Computed values

Calculations on a (0001)-oriented surface of hexagonal Ni<sub>3</sub>Sn (6.4 Å film) with optB88-vdW (remark: doubtful: it includes the strain energy of another functional's geometry) yield a specific surface energy of 1.69 J/m².
Calculations on a (11-20)-oriented surface of ordered Ga<sub>0.5</sub>Al<sub>1.5</sub>O<sub>3</sub> in R-3, #148 (7.3 Å film) with PBE+D3(BJ) (remark: doubtful: it includes the strain energy of another functional's geometry) yield a specific surface energy of 2.09 J/m².
Calculations on a (11-20)-oriented surface of ordered Mg<sub>0.5</sub>Cd<sub>0.5</sub>Se<sub>0.75</sub>Te<sub>0.25</sub> in P3m1, #156 (4.4 Å film) with GGA-PBE yield a specific surface energy of 0.24 J/m².
Calculations on a (001)-oriented surface of Li<sub>4</sub>NH in I4<sub>1</sub>/a, #88 (4.9 Å film) with r2SCAN meta-GGA yield a specific surface energy of 0.84 J/m².
With SevenNet-0 (machine-learned potential), we obtain for a (100)-oriented surface of VOTe in Cmmm, #65 (9.6 Å film) a specific surface energy of 0.21 J/m².
Calculations on a (11-20)-oriented surface of rhombohedral BiAlO<sub>3</sub> in R3c, #161 (10.7 Å film) with optB88-vdW (remark: doubtful: it includes the strain energy of another functional's geometry) yield a specific surface energy of 1.54 J/m².
With LDA+U, we obtain for the (100) surface of HfTiO4 in I-4m2 (3.9 Å film) (remark: doubtful: it includes the strain energy of another functional's geometry) a specific surface energy of 1.03 J/m².
With DFT-LDA, we obtain for a (0001)-oriented surface of rhombohedral Sb in R-3m, #166 (11.0 Å film) (remark: doubtful: it includes the strain energy of another functional's geometry) a specific surface energy of 0.33 J/m².